Calculated properties

formula, case, method, remark, Bader effective charge of carbon in the ground state [e], Bader charge of C with the core hole (hole charge included) [e], adsorbate Bader electron gain in the core-hole state (overstates charge transfer)
hydroxyl-covered monoclinic HfO2(001) with a bridging OH density of 7.6 × 10¹⁴ cm⁻², "C atom (in C3H8HfN; bonded to 3 H and N) of the adsorbed product of the step O-H* + (O)2Hf(NEtMe)2* → (O)3Hf(NEtMe)* + HNEtMe (earlier: Hf(NEtMe)4 binds at O-H and loses NEtMe as HNEtMe, then the grafted group loses NEtMe as HNEtMe to another O-H), surface concentration Γ = 0.95 nm⁻²", r²SCAN on r²SCAN+rVV10 geometries, the product may have lower forms, 0.41, -0.73, 0.17